Calculated properties

With r²SCAN+D3(BJ), we obtain for Sc2TiGaO (space group P4/mmm) (remark: doubtful: it includes the strain energy of another functional's geometry) a ΔE$_f$ of -1.57 eV atom⁻¹. With DFT (PBEsol), we obtain for In$_4$AsP$_3$ (space group Cm) an effective mass of electrons of 0.03 m_0. With DFT-LDA, we obtain for IrGe (space group P63/mmc) a min. optical phonon freq. at Γ (imag. as negative) of 79.72 cm^-1. With r2SCAN meta-GGA, we obtain for In$_2$GaAl$_3$Sb$_6$ (space group P31m) an effective mass of electrons of 0.08 m_0. With PET-OMAD-S+D3(BJ) (machine-learned potential), we obtain for SnSi$_2$Ge$_3$N$_8$ (space group Pm) a longitudinal sound speed in the polycrystalline material of 7.082 km s⁻¹, a transverse sound velocity v$_t$ of the polycrystalline aggregate of 3.760 km s⁻¹ and a θ$_D$ from elastic constants of 544.5 K. With DFT (PBEsol), we obtain for SrSi$_4$O$_9$ (space group C2) a G$_{VRH}$ of 76.69 GPa, a Hill Young's modulus E$_H$ of 196.4 GPa, a ν$_{VRH}$ of 0.280, a longitudinal sound speed in the polycrystalline material of 8.206 km s⁻¹ and a transverse sound velocity v$_t$ of the polycrystalline aggregate of 4.533 km s⁻¹. With r2SCAN meta-GGA, we obtain for AlIn$_3$NP$_3$ (space group Cm) (+3.6% shear deformation between [100] and [010]) a min. optical phonon freq. at Γ (imag. as negative) of 57.19 cm^-1. With MACE-MPA-0 (machine-learned potential), we obtain for SrSb$_3$ (space group C2/m) a volume per atom of 34.8 Å³/atom. With DFT (PBEsol), we obtain for Mg$_3$CdTeS$_3$ (space group R3m) (uniaxial strain ε = -0.5% along [11-20]) (remark: without LO-TO splitting) a highest optical phonon frequency at Γ of 320 cm^-1. Calculations on Zr$_3$Ti$_3$Ga$_2$P (space group P-62m) with r2SCAN meta-GGA yield a volume per atom of 17.8 Å³/atom. With BEEF-vdW, we obtain for Pd$_8$SnGe (space group C2/m) a calculated energy band gap of 0.00 eV. With r²SCAN+D3(BJ), we obtain for Cd$_3$InAlS$_6$ (space group R3m) a ΔE$_f$ of -0.82 eV atom⁻¹. Calculations on Ru2CuAl3 (space group Cmmm) with vdW-DF-C09 yield a ΔE$_f$ of -0.55 eV atom⁻¹. With r2SCAN meta-GGA, we obtain for Cs$_2$GeCl$_6$ (space group Fm-3m) a total (electronic + ionic) dielectric constant of 5.2. Calculations on MgCu$_4$Tl (space group F-43m) with PET-OMat-S (machine-learned potential) yield a volume per atom of 15.1 Å³/atom. Calculations on Ge$_2$Si (space group Imm2) (uniaxial strain ε = -4.5% along [001]) with optB88-vdW yield a volume per atom of 22.4 Å³/atom. With MACE-MPA-0 (machine-learned potential), we obtain for BaAgGe3 (space group I4mm) a min. optical phonon freq. at Γ (imag. as negative) of 64.09 cm^-1. With r2SCAN meta-GGA, we obtain for CdSnSSe (space group P-6m2) (keeping the CdPbSSe lattice) (remark: without LO-TO splitting) a highest optical phonon frequency at Γ of 219 cm^-1. Calculations on WReTeSe$_3$ (space group Pmn2$_1$) with HISS yield an electronic density of states near the Fermi level (within about 0.4 eV) of 0.307 states/eV per atom. Calculations on ZnAu2Al (space group P63/mmc) with DFT (PBEsol) yield a volume per atom of 16.8 Å³/atom. With DD-RSH-CAM, we obtain for K$_4$ZnSb$_2$ (space group R-3m) (biaxial ε$_∥$ = -2%, (10-10) plane) a calculated energy band gap of 2.00 eV. With HSE06 hybrid DFT, we obtain for ZnPb$_3$Te$_4$ (space group R3m) a ΔE$_f$ of -0.35 eV atom⁻¹. Calculations on TaSn$_2$ (space group I4/mcm) with RPA@r²SCAN yield a ΔE$_f$ of -0.06 eV atom⁻¹. Calculations on Sn$_2$Pb$_2$S$_3$Se (space group Cm) with PET-OMat-S (machine-learned potential) yield a highest phonon frequency at q = 0 for the cell used in the calculation of 208.3 cm^-1. With r2SCAN meta-GGA, we obtain for LaIr (space group Cmcm) (remark: doubtful) an intrinsic resistivity at 300 K of 39.7 micro-ohm cm. Calculations on In4Al2NSb5 (space group Pm) with r²SCAN+SOC yield an electronic density of states near the Fermi level (within about 0.4 eV) of 0.137 states/eV per atom. With r2SCAN meta-GGA, we obtain for Zn3Ga2Se6 (space group R3) a min. optical phonon freq. at Γ (imag. as negative) of 55.45 cm^-1, an average ε$_∞$ of 6.471 and a n$_{avg}$ (long-wavelength limit, mean over directions) of 2.544. With r2SCAN meta-GGA, we obtain for ScAlPAs (space group P3m1) an effective mass of electrons of 0.77 m_0. With EAM (force field), we obtain for Co$_2$AgAl (space group P3m1) (uniaxial strain ε = +1% along [1-100]) a volume per atom of 14.1 Å³/atom. Calculations on AgGa$_4$AlS$_8$ (space group P-42m) with r²SCAN+SOC yield a volume per atom of 21.8 Å³/atom. With r2SCAN meta-GGA, we obtain for Ba$_2$Zn$_4$Bi$_3$P (space group C222) a calculated energy band gap of 0.00 eV. With r²SCAN0+SOC, we obtain for HgZnO$_2$ (space group I-42d) (keeping the CdZnO$_2$ lattice) a calculated energy band gap of 1.10 eV.